DFT results

SiH$_2$Cl$_2$ adsorbed on Si-terminated NbSi$_2$(10$\bar{1}$2) precovered with 16.9 Nb per nm², A = 1.53 nm²; rev-vdW-DF2 (remark: the surface itself rearranges; an adsorbed state may be short-lived; it may split as it lands; the layer has a lower arrangement that the search missed; the layer is metastable); minimum adsorbate–surface Cl–Nb distance 2.58 Å; minimum adsorbate–surface Si–Nb distance 2.50 Å; minimum adsorbate–surface H–Nb distance 1.97 Å; longest Cl-Si bond length in the adsorbate 2.32 Å; longest Si-H bond length in the adsorbate 1.64 Å